Formula & System & Theory & Remark & Result \\
\hline
sapphire (Al$_2$O$_3$) & point defect Re$_\text{Al}$, orientation-averaged, defect charge +1, spin moment 3 μ$_B$, neglecting scattering by free electrons and holes & HSE06 (partly with r2SCAN force constants) + T-matrix and Boltzmann transport & the same calculation in r2SCAN missed its lab check on dopants that give free carriers; the defect's scattering is probably a little low; leaves out scattering by the defect's spin or reorientation; may not be converged in the phonon mesh & 300 K lattice thermal conductivity at a defect density of 1E17 cm-3 37.3 W/m-K; lattice thermal conductivity at 300 K for a defect concentration of 1 × 10¹⁸ cm⁻³ 37.0 W/m-K; k$_L$ (300 K, defect conc. 1e19 cm⁻³) 34.5 W/m-K; phononic thermal conductivity at 300 K with 1 × 10²⁰ defects per cubic centimeter 24.7 W/m-K; lattice thermal conductivity at 300 K for a defect concentration of 1 × 10²¹ cm⁻³ 10.6 W/m-K \\
elementary step P(CH$_3$)$_3$* + * → P(CH$_3$)$_2$* + CH$_3$* on Cu(111) & - & harmonic transition-state theory on optB88-vdW//rev-vdW-DF2 & the same calculation in rev-vdW-DF2 missed its lab check on barriers & log10 of the forward rate coefficient in s⁻¹ at 200 °C -4.9; log10 of the forward rate coefficient in s⁻¹ at 300 °C -1.8; log10 of the forward rate coefficient in s⁻¹ at 400 °C 0.4; log10 k$_b$ (s⁻¹ per site, unit coverages) at 300 °C 5.4; log10 γ at 300 °C, γ = reaction probability per gas-surface collision -5.6 \\